Simulation summary

According to r2SCAN+U, rhombohedral Ba$_{2}$Co$_{2}$PaO$_{6}$ in #166 has a mean Ba Bader volume of 25.6 Å^3, a mean Co Bader volume of 12.8 Å^3, a mean Pa Bader volume of 15.7 Å^3 and a mean O Bader volume of 15.3 Å^3.
At the r²SCAN level, Ti3PdO in Cmcm shows a heat of formation of -1.40 eV/atom.
According to r²SCAN, Sr2Ga3Al4Ge in P-4m2 has an average interband dielectric loss factor ε″ over the 800–2500 nm band of 21.
At the r²SCAN level, palmierite-type Pb$_{3}$V$_{2}$O$_{8}$ shows an in-plane (ab) electron effective mass of 5.5 m0 and a m$_{e}$* along c of 4.6 m0.
According to r²SCAN, tetragonal ScTiCu$_{4}$ZnGa in #123 has a scandium electric field gradient (V$_{zz}$) of 0.70 ×10²¹ V/m², an EFG asymmetry (Sc) of 0.00, a Sc quadrupolar coupling magnitude of 3.70 MHz, a Sc NQR frequency ν$_{NQR}$ (highest line) of 0.793 MHz, a titanium electric field gradient (V$_{zz}$) of -0.69 ×10²¹ V/m² and an EFG asymmetry (Ti) of 0.00.
At the r²SCAN level, rhombohedral Ba$_{2}$Pd$_{6}$InP in #166 shows a solar energy absorption of an opaque layer of 48 %, a VLT (10 nm film) of 27 %, a hyperbolic bandwidth of 0.00 eV and an average interband dielectric loss factor ε″ over the 800–2500 nm band of 31.
According to r²SCAN, Sr2Ni4InAs3 in P-4m2 has an imaginary part of the dielectric constant due to interband transitions at 0.5 eV of 54, an imaginary part of the dielectric constant due to interband transitions at 0.75 eV of 31, an imaginary part of the dielectric constant due to interband transitions at 1 eV of 21, an imaginary part of the dielectric constant due to interband transitions at 1.25 eV of 18, an imaginary part of the dielectric constant due to interband transitions at 1.5 eV of 15 and an imaginary part of the dielectric constant due to interband transitions at 2 eV of 10.
At the r²SCAN level, monoclinic NaBiO$_{2}$ in #13 shows a computed VBM–CBM gap of 1.87 eV.